Ag2CuSn in Pmn21, (100) surface, 4.6 Å film | PBEsol | electronic density of states near the Fermi level (within about 0.2 eV): 0.501 states/eV per atom
Pd3Mn3Si2Ge in P-6 | MACE-MPA-0 (machine-learned potential) | modulus of rigidity (Hill average): 54.20 GPa | VRH-averaged elastic modulus E: 142.4 GPa | max. Γ phonon freq. (computed cell): 338.7 1/cm | νH: 0.314 | polycrystalline longitudinal sound velocity: 5.045 km/s | shear sound speed (polycrystalline): 2.626 km/s
Pb5S3Se2 in C2/m, neutral Pb vacancy (site 2 of 3), 30-atom cell, from the pure elements | SCAN (remark: doubtful: it includes the strain energy of another functional's geometry) | E_f: 2.47 eV
fluorite-type cobalt disilicide(110), 5.6 Å thick film | LDA | vacuum work function: 5.12 eV; vs measured: CoSi2 (Fm-3m): work function 4.4 eV (approximate mid-value of reported values)